DFT-PBEsol predicts that VFe4Pt5 intermetallic (space group P4/mmm, #123) has a volume of 13 Å³/atom.

PET-OMAD-S (machine-learned potential) gives Nb2WTiC4 (space group R3m) a volume of 11 Å³/atom.

DFT-r2SCAN predicts that MgCd5S2Se4 (space group Cm, #8) has a volume of 27 Å³/atom.

DFT-PBEsol predicts that Sc2Co4MgZn intermetallic (space group Amm2, #38) has a volume of 13 Å³/atom.